gas-phase electron–AlBr2 collision process yielding the AlBr⁺ fragment ion, a neutral Br atom and 2 free electrons | CCSD(T)//ωB97X-D3(BJ) (remark: not checked against measurements) | thermochemical threshold at 0 K 11.36 eV
anatase TiO2:Si (1 Si_Ti per 8 f.u.), P-42m phase, (001) film, biaxial strain of -2% | r2SCAN+rVV10 (remark: not checked against measurements; its symmetry isn't settled) | deformation energy vs. the unstressed lattice 27.0 meV per formula unit | average in-plane normal stress (positive in tension) -6.6 GPa
defect complex V_O + 2 F near the heterointerface of an amorphous Al2O3 film on amorphous InGaZnO4, 6.4 Å from interface 1 on the amorphous InGaZnO4 side | DFT (r2SCAN) (remark: one site in one model; shallow levels aren't counted) | stable charge state q for any EF in the a-InGaZnO4 gap 0.00 e
molybdenum(V) fluoride in C2/m | optB88-vdW//rev-vdW-DF2 (remark: not checked against measurements; has imaginary modes; open d shells are described poorly without a U) | heat of formation at 298 K from solid molybdenum and F2 gas at 1 bar, with harmonic phonons -2.597 eV atom⁻¹
rutile titanium(IV) oxide, Al-on-Ti substitution (AlTi), charge +1, spin 1, about Cs symmetry, nucleus: O with 2 Ti at 1.90 to 2.01 Å and 1 Al at 1.91 Å, 2.68 Å from the atom with the most spin | r2SCAN on HSE06 geometries (remark: the sign means little, as η is near 1) | e²qQ/h for ¹⁷O -1.64 MHz
an isolated pair of neutral S and In atoms, lowest electronic state found, head-on collision, by centre-of-mass energy | scalar-relativistic ωB97M-V (remark: not checked against measurements) | internuclear separation at closest approach for E = 1000 eV 0.567 Å | internuclear separation at closest approach for E = 3000 eV 0.3842 Å
Ga(tBu)3 adsorbed on bare Cu(111), molecularly adsorbed at 0.67 per nm² | r2SCAN+rVV10 | adsorption-induced deformation energy of the surface 0.00 eV | energy cost of distorting the adsorbate from its free geometry to its adsorbed geometry 0.10 eV | adsorbate-surface interaction energy E_int at the adsorbed geometry -1.21 eV | nonlocal correlation contribution to the adsorption energy (dispersion) -0.83 eV
corundum (aluminium oxide), H-on-O substitution (HO), charge state -1, off-site H (interstitial–vacancy-like), free-carrier scattering neglected, defect concentration 1×10²⁰ cm⁻³ | r2SCAN + T-matrix and Boltzmann transport (remark: this method missed its lab check on dopants that give free carriers; the defect's scattering is probably a little low) | mean phonon-defect scattering rate at 2 THz (force-constant perturbation only) 1.5 ns⁻¹ | mean phonon-defect scattering rate at 3 THz (force-constant perturbation only) 13 ns⁻¹ | mean phonon-defect scattering rate at 4 THz (force-constant perturbation only) 160 ns⁻¹ | mean phonon-defect scattering rate at 6 THz (force-constant perturbation only) 210 ns⁻¹ | mean phonon-defect scattering rate at 8 THz (force-constant perturbation only) 150 ns⁻¹ | mean phonon-defect scattering rate at 12 THz (force-constant perturbation only) 150 ns⁻¹
alpha-quartz silicon(IV) oxide in P3_221, O-C pair (O_i–C_Si), charge 0, C1 symmetry, local vibrational mode: the 5th highest of 5, in a phonon gap | DFT (r2SCAN) (remark: its lab check passed, but had no case like this; may lie within the host's longitudinal optical band) | Δω_harm (¹²C→¹³C at defect C) -2.8 1/cm | harmonic ¹⁶O → ¹⁸O isotope shift for the defect O atom -4.8 1/cm
isolated neutral Mg–Cs atom pair, spin-polarized (unrestricted), lowest state found | scalar-relativistic CCSD(T) (remark: unlike r2SCAN's) | twice the total spin projection (2S_z) at 0.9 Å 1
tetragonal (P4mm) KNbO3(001) sandwiched between short-circuited Al(001) electrodes, 16 cation planes thick, ending in NbO2 below and KO above, fcc Al strained to fit the film, abrupt single-domain model, polarized away from the top interface | TASK on r2SCAN+rVV10 geometries (remark: the same calculation in HSE06 missed its lab check; an electrode reconstructed; sensitive to the k-mesh; carriers spilled into the film in r2SCAN+rVV10, so barriers and fields reflect a pinned band edge, not the interface) | conduction-band offset from the electrode Fermi level (P away from the interface) 0.02 eV | conduction-band offset from the electrode Fermi level (P toward the interface) -0.46 eV | hole Schottky barrier height with polarization pointing away from the interface 2.41 eV | hole Schottky barrier height with polarization pointing toward the interface 2.90 eV
reaction Ni(CO)4* → Ni(CO)3* + CO* on Al/Ni-terminated NiAl(110) precovered with 2.1 C2H5 per nm², slab cell with a surface area of 0.94 nm² | harmonic transition-state theory on RPBE//rev-vdW-DF2 (remark: no saddle was found on the path; may be too fast, as any rise to the separated fragments isn't counted) | log10 γ (reaction probability per gas-phase collision with the surface, no blocking by the layer, 300 °C) -6.0
InF3(01-12), reaction In* + 3 F* + 2 H(Me2amd)(g) → In vacancy + InF(Me2amd)2(g) + 2 HF(g) (Me2amd = N,N'-dimethylacetamidinate) at a top In atom (originally bonded to 6 F), 1.17 nm² cell | RPBE//r2SCAN+rVV10 (remark: r2SCAN+rVV10 missed its lab check on which materials etch) | ΔE_overall per atom removed 3.00 eV
Si(100)-(2×1), with one H on each dimer atom, band of the bend of CH bonded to two C and Ru (mixed with the C-C stretch of CH bonded to two C and Ru; skeletal bend at CH bonded to two C and Ru; the highest in wavenumber of 6 such; 2 modes per cell) at the reacting site after the step Si-H* + RuCp2 → Si-Ru(C5H5)* + CpH, 1.2 nm² cell | r2SCAN+rVV10 (remark: not checked against measurements; this method's intensities are noisy on Si and Ge, and weak ones by twofold or more; the product may have lower forms) | IR band intensity per simulation cell (electric field along the surface normal) 0.2 km/mol
HfO2 in Pca21, vacancy of O next to a vacancy of O, in its lowest form at each charge | DD-r2SCAN (remark: not checked against measurements) | lowest principal value of the elastic dipole tensor for q = -4, EF = E_VBM (positive = expansive) -5.3 eV | median eigenvalue of Pij for q = -4 and EF = Ev (positive = lattice expansion) 15.9 eV | maximum eigenvalue of the elastic dipole tensor Pij for q = -4 and EF = E_VBM (positive = expansive) 17.0 eV
the gas-phase reaction Al(CH3CH(CH3)O)(CH3)2 + Si(NH2)4 → Al(NHSi(NH2)3)(CH3CH(CH3)O)(CH3) + CH4, second reactant: a molecular model of an amino group; surface modeled: silicon nitride | ωB97X-D3(BJ) | ΔS‡ (298 K, 1 bar, singlet path, vs. separated reactants) -201.8 J/(mol K) | ZPE(TS) − ΣZPE(isolated reactants) for the singlet path -3.1 kJ/mol